When the reaction SiHC(CH3)(NCH3)2* → Me-amd* + SiH* on Co(0001) (Me-amd: N,N'-dimethylacetamidinate) is calculated with harmonic transition-state theory on r2SCAN+rVV10//rev-vdW-DF2 (remark: the same calculation in rev-vdW-DF2 missed its lab check on barriers; its magnetic state may differ from rev-vdW-DF2's; the saddle has no imaginary mode on a rigid slab), the log10 of the forward rate constant in s⁻¹ at 200 °C is 11.9, the log10 of the forward rate constant in s⁻¹ at 300 °C is 12.1 and the log10 of the forward rate constant in s⁻¹ at 400 °C is 12.2.

We ran DD-PBE0 on HSE06 geometries on a complex of substitutional magnesium on the hafnium site and substitutional tungsten on the hafnium site in monoclinic HfO₂ [P2₁/c] (charge +1, spin 1/2, about C1 symmetry, nucleus: W with 7 O at 1.80 to 2.24 Å, part of the defect, 3.7 Å from the atom with the most spin) (remark: transition-metal guests' couplings missed their lab check; this charge is never the stable one; the PAW potential made test molecules' isotropic parts too large; the isotropic part lacks core polarization) and found that its tungsten-183 isotropic HFCC is -0.13 MHz.

We ran harmonic transition-state theory on rev-vdW-DF2 on decomposition of H₂* to 2 H* on Si-terminated Mo₅Si₃(110) (remark: this method missed its lab check on barriers; the path may rise further; probably too high; only an estimate, as no saddle converged) and found that its log10 of the forward rate constant in s⁻¹ at 200 °C is 10.6, its log10 of the forward rate constant in s⁻¹ at 300 °C is 10.9, its log10 of the forward rate constant in s⁻¹ at 400 °C is 11.1, its lg(k_rev/s⁻¹) at 300 °C, site-normalised, unit coverages is 5.6 and its log10 of the reactive sticking coefficient at 300 °C is -0.6.

We ran r2SCAN on an O atom (bonded to 3 In and 1 Zn; 3.21 Å from the defect) at an O vacancy (charge +2; the missing O was bonded to 1 In and 3 Zn; nearest metals Zn at 2.2 Å, In at 2.3 Å, Zn at 2.3 Å, Zn at 2.9 Å and Zn at 3.7 Å) in a-InGaZnO (In:Ga:Zn = 5:1:6) (remark: such values missed their lab check; a learned potential made the glass; includes a lasting rearrangement of the glass) and found that its ¹⁷O quadrupolar coupling constant C_Q is -1.37 MHz and its quadrupole asymmetry parameter η is 0.46.

We ran G0W0@ωB97X-D3(BJ)//ωB97X-D3(BJ) on gaseous InMe(AsH3) (name: (arsine)(methyl)indium) (remark: not checked against measurements) and found that its BE of occupied level 8 (levels counted from the highest, degeneracies grouped) is 21.1 eV and its BE of occupied level 9 (levels counted from the highest, degeneracies grouped) is 23.6 eV.

We ran rev-vdW-DF2 on CHOH on Ir(111) in the presence of preadsorbed EtCp (1.9 ligands/nm²) (in-plane cell area 1.61 nm²) and found that its d(C_ads–Ir_surf), shortest is 1.89 angstrom, its C–H bond distance in the adsorbate is 1.10 angstrom, its C–O bond distance in the adsorbate is 1.33 angstrom and its O–H bond distance in the adsorbate is 1.01 angstrom.

When a complex of substitutional carbon on the oxygen site and substitutional yttrium on the hafnium site in ordered Hf₀.₅Zr₀.₅O₂ [Pc] (polar orthorhombic phase, Hf and Zr in alternate (001) planes, charge 0, spin 1/2, on the O site with 2 Hf and 2 Zr at a mean 2.19 Å, about C1 symmetry, nucleus: O with 2 Zr at 2.10 to 2.17 Å, 1 Hf at 2.18 Å and 1 Y at 2.23 Å, 2.89 Å from the atom with the most spin) is calculated with HSE06 (remark: this charge is never the stable one), the atomic p spin population ρ_p (PAW sphere) is 0.009 electrons.

We ran RPBE//rev-vdW-DF2 on Rh(CO)₄ on CO-precovered Rh(111) (6.0 CO/nm²) (in-plane cell area 1.01 nm²) (remark: the same calculation in rev-vdW-DF2 missed its lab check on clean surfaces; a ligand is bound by another atom than usual; the layer rearranges into a higher form than its reference, and a lower one may exist) and found that its reaction energy to form it from solid rhodium and gaseous CH₄, H₂O and H₂ is 7.30 eV and its change in adsorption energy relative to the clean surface (positive = weaker binding) is 1.07 eV.

We ran HSE06 on r2SCAN geometries on an O atom (bonded to 2 Ga and 1 Zn; 3.03 Å from the defect) at an O vacancy (charge 0; the missing O was bonded to 2 Ga and 1 Zn; nearest metals Ga at 1.5 Å, Ga at 1.5 Å, Zn at 2.3 Å, Ga at 2.9 Å and Ga at 3.3 Å) in non-crystalline Ga-Zn oxide of metal composition Ga:Zn = 2:1 (remark: such values missed their lab check; a learned potential made the glass; the sign means little, as η is near 1) and found that its ¹⁷O quadrupolar coupling constant C_Q is -4.84 MHz.

We ran r2SCAN molecular dynamics on one impact of a neutral 5 eV Cl atom on reconstructed a-SiO₂ surface with F (target at 0 K, bombarded at normal incidence, line of incidence 0.56 Å from F (1.4 Å below the surface) and 0.92 Å from Si (2.3 Å below), depth zero at the highest host atom, negative on the vacuum side) (remark: the total energy wasn't well conserved; one trajectory, not a mean; a learned potential made the glass) and found that its potential energy gain after 124.2 fs is 3.34 eV, its potential energy gain after 166.2 fs is 3.06 eV, its potential energy gain after 250.2 fs is 2.30 eV, its potential energy gain after 280.2 fs is 1.44 eV, its potential energy gain after 304.2 fs is 1.35 eV and its potential energy gain after 352.2 fs is 1.27 eV.

We ran PBEsol on HSE06 geometries on Te on O's site in beta-Ga2O3 [C2/m] (charge +1, spin 1/2, on the O site with 3 Ga at a mean 1.91 Å, about Cs symmetry, nucleus: O with 3 Ga at 1.85 to 1.94 Å, 3.26 Å from the atom with the most spin, mean of 2 alike) (remark: this charge is never the stable one) and found that its isotropic ¹⁷O HFCC is -15.4 MHz, its anisotropic ¹⁷O hyperfine coupling constant b (A∥ = a + 2b) is -4.62 MHz, its quadrupolar coupling constant χ of oxygen-17 is 6.63 MHz and its site spin magnetisation (Voronoi-cell integration) is 0.035 electrons.

We ran r2SCAN ΔSCF on r2SCAN+rVV10 geometries on a C atom (in C2H6Al; bonded to 3 H and Al; C-Al 1.97 Å) of the adsorbed product of the step O-H* + AlMe3 → O-AlMe2* + CH4 on hydroxylated cubic bixbyite Y₂O₃(111) (3.1 bridging OH/nm²) (at a coverage of 0.52/nm²) (remark: its lab check passed, but had no case like this; the product may have lower forms) and found that its E_B(C 1s) (adsorbate-free surface E_vac = 0, calibrated to one experimental line) is 286.97 eV.

When an ordered monolayer of the amine C8H19N (R-NH2 → RNH2*, R = octyl) on Ag(111) (clean surface) (coverage 3.97 molecules nm⁻², 2 per surface cell) is calculated with r2SCAN+rVV10 on rev-vdW-DF2 geometries (remark: not checked against measurements; not every molecule is bonded to the surface), the ΔE_rxn per molecule (vs uncoated surface + gas, negative if favourable) is -1.15 eV.

We ran TASK on r2SCAN+rVV10 geometries on a shorted capacitor of wurtzite Al0.67Sc0.33N (0001) between Pt(111) electrodes (8 cation planes thick, ordered alloy with zigzag chains of the rarer cation, fcc Pt strained to fit the film, abrupt single-domain model, with Nb in place of the metal of the electrode's first plane at its top interface, polarized toward the top interface) (remark: the same calculation in HSE06 missed its lab check; an electrode reconstructed) and found that its electron SBH at the interface on the tail side of the polarization vector is 2.32 eV, its electron injection barrier at the electrode to which the polarization points is 2.05 eV, its hole barrier Φ_h at the interface with negative bound polarization charge is 1.59 eV and its Schottky barrier for holes Φ_Bp (P toward the contact) is 1.85 eV.

When the SiH₂(GeH₃)-GeH₃ + Cl₂ reaction in water (Si–Ge bond oxidation, cluster model of SiGe) (one-step oxidation pathway at c_etchant = 1 M, model with 3 additional explicit H₂O) is calculated with B3LYP-D4/C-PCM (remark: this method missed its lab check; ωB97M-V's barriers for Ge and SiGe are far above those from measured etch rates), the rise in G at 25 °C evaluated between the same two points as the ωB97M-V barrier is 83.6 kJ mol⁻¹.

We ran r2SCAN molecular dynamics on one impact of a neutral 25 eV Cl atom on F-Si(100)(2×1) with one Si-F bond on each dimer atom (at normal incidence onto a 0 K slab, aimed 0.1 Å from the highest Si, flight line 0.59 Å from F (1.5 Å above the top) and 0.10 Å from Si (at the top), depth below the top host atom, heights above it negative) (remark: one trajectory, not a mean) and found that its distance between the projectile and the closest atom at time 0.8 fs is 3.22 angstrom, its distance between the projectile and the closest atom at time 6.2 fs is 2.60 angstrom, its distance between the projectile and the closest atom at time 11.6 fs is 2.00 angstrom, its distance between the projectile and the closest atom at time 17.3 fs is 1.49 angstrom, its distance between the projectile and the closest atom at time 21 fs is 1.35 angstrom and its distance between the projectile and the closest atom at time 25.3 fs is 1.52 angstrom.